Computed values

r²SCAN-D4//ωB97X-D3(BJ) predicts that the gas-phase dissociative electron attachment e⁻ + GeCl2(SMe2) → GeCl2⁻ + Me2S (remark: not checked against measurements) has a 0 K thermochemical limit for the reaction of -0.63 eV.
B2GP-PLYP-D3(BJ)//ωB97X-D3(BJ) gives the gas-phase dissociative electron attachment e⁻ + Zr(NH2)2(NMe2)2 → Zr(NH2)2(NMe2)⁻ + NMe2 (remark: not checked against measurements) a 0 K thermochemical limit for the reaction of 3.62 eV.
PBE0-D3(BJ)//ωB97X-D3(BJ) gives the gas-phase ion-pair formation e⁻ + SO2F2 → SO2F⁺ + F⁻ + e⁻ (remark: not checked against measurements) a 0 K thermochemical limit for the reaction of 11.89 eV.
CCSD(T)//ωB97X-D3(BJ) gives the electron-induced heterolysis La(SH)$_3$ → La(SH)$_2$⁺ + SH⁻ in the gas phase (remark: not checked against measurements) a 0 K thermochemical limit for the reaction of 7.43 eV.
PBE0-D3(BJ)//ωB97X-D3(BJ) gives the gas-phase reaction e + SiH$_3$(NH$_2$) → NH$_2$⁺ + SiH$_3$ + 2e (remark: not checked against measurements) a 0 K thermochemical limit for the reaction of 15.27 eV.
PBE0-D3(BJ)//ωB97X-D3(BJ) predicts that the gas-phase ion-pair formation e⁻ + AlH(NiPr2) → AlH⁻ + NiPr2⁺ (rearranged) + e⁻ (remark: not checked against measurements) has a 0 K thermochemical limit for the reaction of 7.29 eV.
B2GP-PLYP-D3(BJ)//ωB97X-D3(BJ) predicts that the reaction RuI$_2$(CO)$_2$(g) + e⁻ → RuI(CO)$_2$(g) + I⁻(g) (remark: not checked against measurements) has a 0 K thermochemical limit for the reaction of -0.65 eV.
B2GP-PLYP-D3(BJ)//ωB97X-D3(BJ) gives the gas-phase ion-pair formation e⁻ + GeFCl2 → GeCl2⁺ + F⁻ + e⁻ (remark: not checked against measurements) a 0 K thermochemical limit for the reaction of 9.89 eV.
ωB97M-V//ωB97X-D3(BJ) gives the gas-phase dissociative ionization e⁻ + MgMe(NH2) → MgMe + NH2⁺ + 2 e⁻ (remark: not checked against measurements) a 0 K thermochemical limit for the reaction of 14.78 eV.
CCSD(T)//ωB97X-D3(BJ) predicts that neutral loss of CO on electron ionization of gaseous InBr$_3$(CO) (products: InBr$_3$⁺ + CO + 2 e⁻) (remark: not checked against measurements) has a 0 K thermochemical limit for the reaction of 10.56 eV.
r²SCAN-D4//ωB97X-D3(BJ) gives the gas-phase dissociative ionization e⁻ + Rh(EtCp)(cod) → Rh(EtCp)⁺ + cod + 2 e⁻ (cod: 1,5-cyclooctadiene) (remark: not checked against measurements) a 0 K thermochemical limit for the reaction of 10.14 eV.
PBE0-D3(BJ)//ωB97X-D3(BJ) predicts that the gas-phase dissociative electron attachment e⁻ + BCl2(OH2) → BCl(OH2) + Cl⁻ (remark: not checked against measurements; a ligand is only loosely held, with no true bond) has a 0 K thermochemical limit for the reaction of 0.49 eV.
CCSD(T)//ωB97X-D3(BJ) predicts that dissociative ionization of gaseous SiHF$_2$I into SiHFI + F⁺ + 2 e⁻ by electron impact (remark: not checked against measurements) has a 0 K thermochemical limit for the reaction of 24.04 eV.
PBE0-D3(BJ)//ωB97X-D3(BJ) predicts that the gas-phase dissociative electron attachment e⁻ + InH2Ph → InH2 + Ph⁻ (remark: not checked against measurements) has a 0 K thermochemical limit for the reaction of 2.15 eV.
B2GP-PLYP-D3(BJ)//ωB97X-D3(BJ) predicts that the gas-phase ion-pair formation e⁻ + VO(OMe) → V(OMe)⁺ + O⁻ + e⁻ (remark: not checked against measurements) has a 0 K thermochemical limit for the reaction of 11.66 eV.
PBE0-D3(BJ)//ωB97X-D3(BJ) gives the gas-phase dissociative ionization e⁻ + TaF5(SMe2) → TaF4(SMe2)⁺ + F + 2 e⁻ (remark: not checked against measurements) a 0 K thermochemical limit for the reaction of 12.38 eV.